Calculated properties

According to DFT-r2SCAN, Ag3NbS4 [P-43m] (remark: without LO-TO splitting) has a top optical phonon of 389 cm⁻¹. According to DFT-PBEsol, CrGeS₂ [R3̄m, no. 166] (cell parameters taken from CrSnS₂) (remark: without LO-TO splitting) has a top optical phonon of 314 cm⁻¹.